First-principles data

formula & space group & system & functional & remark & result \\
\hline
tetragonal Pd$_{15}$AgSn$_{4}$ & No. 123 & $\mathrm{V_{Sn}}^{0}$ center (site 1 of 2), 40 atoms per supercell & PBEsol & - & density of states within about 0.4 eV of the Fermi energy 0.709 states/eV per atom \\
orthorhombic InMnTiS$_{3}$ & No. 63 & $\mathrm{Mn_{Ti}}^{0}$ center, 36 atoms per supercell & PBEsol & not the ground state & density of states within about 0.4 eV of the Fermi energy 0.569 states/eV per atom; spin polarisation of the electronic states near the Fermi level -30.85 %; total magnetic moment per cell 18.56 μ_B; largest local spin magnetic moment μ$_{spin}$ 2.643 μ_B \\
Pt8CuAg & P4/m & - & v2-sregTM & - & density of states within about 0.4 eV of the Fermi energy 1.099 states/eV per atom \\
Rb2NbBr2I4 & C2/m & Te substituting for I (3-fold site), 1 in 16 & r2SCAN & - & density of states within about 0.4 eV of the Fermi energy 0.643 states/eV per atom \\
PuPt2 & Fd-3m & Al substituting for Pt, 1 in 16 & PBEsol+SOC & - & density of states within about 0.4 eV of the Fermi energy 1.849 states/eV per atom; total magnetic moment per cell 38.84 μ_B; largest local spin magnetic moment μ$_{spin}$ 4.789 μ_B; largest magnitude of the atomic orbital moment μ$_{L}$ 2.630 μ_B \\
rhombohedral Y$_{2}$CuSe & No. 166 & $\mathrm{Zr_{Y}}$ center, site fraction 1/14 & HSE12 & - & density of states within about 0.4 eV of the Fermi energy 0.484 states/eV per atom \\
trigonal Ta$_{2}$Nb$_{3}$C$_{2}$N$_{3}$ & No. 156 & $\mathrm{C_{i}}^{0}$ center, 40 atoms per supercell & LDA & - & density of states within about 0.4 eV of the Fermi energy 0.304 states/eV per atom \\
monoclinic Ag$_{9}$Ge$_{2}$O$_{8}$I & No. 12 & - & HSE06 & - & density of states within about 0.4 eV of the Fermi energy 0.033 states/eV per atom \\
orthorhombic V$_{11}$Ir & No. 71 & - & r2SCAN+SOC & - & density of states within about 0.4 eV of the Fermi energy 1.203 states/eV per atom \\
HfZr7N8 & P-6m2 & S substituting for N (site 1 of 4), 12.5% S & MGGAC & - & density of states within about 0.4 eV of the Fermi energy 0.304 states/eV per atom \\
trigonal AcIrCoO$_{6}$ & No. 149 & $\mathrm{F_{i}}^{0}$ center, 27 atoms per supercell & PBEsol & doubtful: the average over energy may be far from the value at the Fermi level itself, and can even change the other way & density of states within about 0.4 eV of the Fermi energy 0.684 states/eV per atom \\
delafossite PdCoO$_{2}$ & No. 166 & - & WC & doubtful: the average over energy may be far from the value at the Fermi level itself, and can even change the other way & density of states within about 0.4 eV of the Fermi energy 0.353 states/eV per atom \\
tetragonal Hf$_{2}$RhAu$_{3}$ & No. 99 & $\mathrm{Sc_{Hf}}$ center (next to 6 Au and 4 Rh), site fraction 1/8 & r2SCAN & - & density of states within about 0.4 eV of the Fermi energy 0.406 states/eV per atom \\
Fe2Al3Si & Fd-3m & Co substituting for Si, 1 in 4 & AM05 & - & density of states within about 0.4 eV of the Fermi energy 0.786 states/eV per atom; spin polarisation of the electronic states near the Fermi level -17.54 %; total magnetic moment per cell 3.378 μ_B; largest local spin magnetic moment μ$_{spin}$ 1.193 μ_B \\
Zr4CN3 & P-1 & - & r2SCAN & - & density of states within about 0.4 eV of the Fermi energy 0.283 states/eV per atom \\
tetragonal MgPt$_{6}$Al & No. 123 & $\mathrm{Mg_{Pt}}^{0}$ center (next to 4 Al and 8 Pt), 32 atoms per supercell & r2SCAN & - & density of states within about 0.4 eV of the Fermi energy 0.605 states/eV per atom \\
orthorhombic PbO$_{2}$ & No. 62 & $\mathrm{S_{O}}$ center (4-fold site), S doping level: 12.5% & HISS & doubtful: the average over energy may be far from the value at the Fermi level itself, and can even change the other way & density of states within about 0.4 eV of the Fermi energy 0.039 states/eV per atom \\
AlB2-type TaB2 & P6/mmm & O substituting for B, 1 in 16 & AM05 & - & density of states within about 0.4 eV of the Fermi energy 0.267 states/eV per atom \\
Ta2AgF12 & P-1 & - & LDA & - & density of states within about 0.4 eV of the Fermi energy 0.234 states/eV per atom \\
trigonal TaSn$_{2}$S$_{3}$Se$_{3}$ & No. 156 & $\mathrm{S_{Se}}^{0}$ center (site 1 of 3), 36 atoms per supercell & r2SCAN+D3(BJ) & - & density of states within about 0.4 eV of the Fermi energy 0.233 states/eV per atom \\
triclinic In$_{4}$Ga$_{2}$N$_{5}$As & No. 1 & $\mathrm{V_{N}}^{0}$ center (site 4 of 5), 24 atoms per supercell & HSE06 & - & density of states within about 0.4 eV of the Fermi energy 0.157 states/eV per atom \\
monoclinic SnPt$_{2}$STe$_{4}$Se & No. 8 & - & WC & - & density of states within about 0.4 eV of the Fermi energy 0.338 states/eV per atom \\
rhombohedral Mn$_{4}$As$_{6}$S$_{3}$ & No. 160 & $\mathrm{Si_{As}}$ center (site 2 of 4), site fraction 1/12 & PBEsol & - & density of states within about 0.4 eV of the Fermi energy 0.473 states/eV per atom \\
cubic Ag$_{3}$AsSe$_{4}$ & No. 215 & - & LDA & - & density of states within about 0.4 eV of the Fermi energy 0.452 states/eV per atom \\